Simulation summary

Compound, Space group, System, Method, Remark, Result
monoclinic BiSb3S2Te4, Cm, "Pb_Sb defect (site 3 of 3), sublattice concentration 1/9", vdW-DF-cx, doubtful: it includes the strain energy of another functional's geometry, substitution energy -0.62 eV
monoclinic PtSn2S3Se3, Cm, "V_Se (q = 0) defect (site 1 of 3), 36-atom cell, μi = μi(pure element)", rVV10, doubtful: it relaxed to a cell whose proportions differ from the given one's by over 8%, ΔEf 1.47 eV
FeB-type TiSi, Pnma, "V_Ti (q = 0) defect, 32-atom supercell, Si-rich conditions", SevenNet-0 (machine-learned potential), -, ΔEf 1.02 eV
Mg2CdZnS2O2, Pm, -, r2SCAN, -, lattice parameter a 5.880 Å; lattice parameter b 3.707 Å; unit-cell parameter c 6.268 Å; β angle of the conventional unit cell 91.84 deg